Hg₅S₂Se₂Te (I4̄m2, No. 119)
functional: DFT (PBEsol)
polycrystalline shear modulus in the Voigt-Reuss-Hill approximation: 14.32 GPa
Hill Young's modulus E_H: 39.39 GPa
second-order elastic constant C11: 78.90 GPa
second-order elastic constant C12: 33.34 GPa
second-order elastic constant C13: 46.83 GPa
second-order elastic constant C33: 60.32 GPa

KPbIrH₆ (P3m1, No. 156)
functional: PET-OMat-S (machine-learned potential)
remark: doubtful: it relaxed to a cell whose proportions differ from the given one's by over 8%
polycrystalline shear modulus in the Voigt-Reuss-Hill approximation: 6.50 GPa
Hill Young's modulus E_H: 16.73 GPa
second-order elastic constant C11: 42.71 GPa
second-order elastic constant C12: 11.21 GPa
second-order elastic constant C13: 10.73 GPa
second-order elastic constant C33: 8.74 GPa

Cd₂Zn₃Se₄Te (Imm2, No. 44)
functional: PET-MAD-S 1.6+D3(BJ) (machine-learned potential)
polycrystalline shear modulus in the Voigt-Reuss-Hill approximation: 21.71 GPa
Hill Young's modulus E_H: 57.49 GPa
Poisson's ratio ν_H in the Hill approximation: 0.324
aggregate compressional wave velocity V_P: 3.865 km s⁻¹
transverse sound velocity v_t of the polycrystalline aggregate: 1.972 km s⁻¹
Debye temperature (elastic): 222.9 K

SrRhO₆I (P312, No. 149)
functional: MACE-MPA-0+D3(BJ) (machine-learned potential)
polycrystalline shear modulus in the Voigt-Reuss-Hill approximation: 37.43 GPa
Hill Young's modulus E_H: 97.70 GPa
second-order elastic constant C11: 166.9 GPa
second-order elastic constant C12: 74.16 GPa
second-order elastic constant C13: 49.03 GPa
second-order elastic constant C33: 104.2 GPa